* cubic elemental silicon [Fd$\bar{3}$m, no. 227], compressive loading in the [100] direction, uniaxial stress state: r2SCAN small-strain Young's modulus 136 GPa
* cubic yttrium sesquioxide [Ia$\bar{3}$, no. 206], yttrium-site silicon (SiY), charge -1, on the Y site with 6 O at 2.25 to 2.33 Å, atom: O with 1 Si at 1.70 Å and 3 Y at 2.40 to 2.47 Å, 1.7 Å from the defect: r2SCAN ground-state q$_{Bader}$(O) -1.59 e, Δq$_{Bader}$(O) relative to the pristine bulk -0.12 e
* the gas-phase dissociative electron attachment e⁻ + SnCl3(OAc) → SnCl2(OAc)⁻ (rearranged) + Cl: B2GP-PLYP-D3(BJ)//ωB97X-D3(BJ) (remark: not checked against measurements) thermodynamic threshold (T = 0 K) -0.41 eV
* c-boron nitride, phosphorus in an interstitial position ($\mathrm{P_{i}}$), charge state +1, free-carrier scattering neglected: r²SCAN + T-matrix and Boltzmann transport (remark: this method missed its lab check on dopants that give free carriers; the defect's scattering is probably a little low; rough, as it's largely extrapolated to long waves) κ$_{L}$ at 300 K with 1 × 10²¹ defects/cm³ 72.2 W m⁻¹ K⁻¹
* appearance of I⁺ from gaseous RuI(CO) under electron impact (co-products: Ru(CO) + 2 e⁻): CCSD(T)//ωB97X-D3(BJ) (remark: not checked against measurements; includes a large, rough spin-orbit shift; a ground state's spin is unsure) thermodynamic threshold (T = 0 K) 12.76 eV
* reaction of adsorbed Ti(NH)Br to give adsorbed Ti(HBr)N on a slab of TiN(100) terminated by N/Ti: rev-vdW-DF2 (remark: this method missed its lab check) barrier height from the adsorbed reactant to the transition state 3.05 eV
* gas-phase oxidative-addition pathway from MoBr$_{4}$ + NH$_{3}$ to MoH(NH$_{2}$)Br$_{4}$: r²SCAN-D4 on a saddle from the learned potential OrbMol-v2 (remark: not checked against measurements; DFT didn't confirm this saddle) transition-state electronic energy relative to the separated reactants (triplet path) 182.2 kJ/mol
* the gas-phase reaction SiH3(nBu) → SiH4 + C4H8, C4H8: 1-butene: transition-state theory on ωB97M(2)//PBE0-D3(BJ) (remark: not checked against measurements) log10(k∞/s⁻¹) at 200 °C -22.7, log10(k∞/s⁻¹) at 300 °C -16.4, log10(k∞/s⁻¹) at 400 °C -12.0